First-principles data

DFT-PBE gives AgCuIn4 (I422) a lattice constant a of 6.870 Å, a lattice constant c of 5.571 Å, a density of 7.966 g/cm³, a mean distance to the nearest neighbour of 2.887 Å and a shortest distance between two atoms of 2.785 Å.
DFT-PBE predicts that triclinic Y2InGaAl2N6 (#1) has a lattice constant a of 5.348 Å, a lattice constant b of 5.966 Å and a lattice constant c of 5.980 Å.
DFT-PBE gives a Ta atom occupying a W lattice site in tetragonal tungsten molybdenum oxide (WMoO6) (#99) (substituted fraction x = 1/4) a lattice constant a of 5.358 Å, a lattice constant c of 4.059 Å, a mean distance from the doped site to its 5 nearest neighbours of 1.948 Å and a change in volume per atom of 0.838 %.
DFT-r2SCAN predicts that Ag2Ga2TeSe3 (Fmm2) has a lattice constant a of 7.991 Å, a lattice constant b of 8.192 Å and a lattice constant c of 12.80 Å.
rVV10 gives PbAs2Se2Te2 (R-3m) a lattice constant a of 4.151 Å and a lattice constant c of 40.16 Å.
DFT-PBEsol gives trigonal Cd2STe (#156) (+3% biaxial strain in the (0001) plane, indexed on the ordered cell) a lattice constant a of 4.477 Å and a lattice constant c of 6.958 Å.
DFT-PBEsol gives a B atom occupying a Si lattice site (next to 1 Ge and 3 Si) in triclinic SiGe (#2) (substituted fraction x = 1/16) a lattice constant a of 3.877 Å, a lattice constant b of 6.746 Å, a lattice constant c of 6.746 Å, a mean distance from the doped site to its 4 nearest neighbours of 2.079 Å and a change in volume per atom of -2.893 %.
DFT-PBE gives tetragonal niobium iron silicide (Nb4FeSi) (#124) a lattice constant a of 6.162 Å, a lattice constant c of 5.092 Å, a density of 7.823 g/cm³, a mean distance to the nearest neighbour of 2.572 Å and a mean distance from Fe to its 10 nearest neighbours of 2.578 Å.
DFT-PBEsol predicts that orthorhombic gallium aluminum arsenide (Ga4AlAs5) (#44) has a lattice constant a of 4.028 Å, a lattice constant b of 20.11 Å and a lattice constant c of 5.682 Å.
DFT-PBE gives rhombohedral carborundum (#166) a lattice constant a of 3.097 Å and a lattice constant c of 16.03 Å.
DFT-PBEsol gives monoclinic Te2S (#5) a lattice constant a of 7.084 Å, a lattice constant b of 4.228 Å and a lattice constant c of 5.470 Å.
r2SCAN+D3(BJ) gives trigonal HfTiSe2Te2 (#156) a lattice constant a of 3.757 Å and a lattice constant c of 12.87 Å.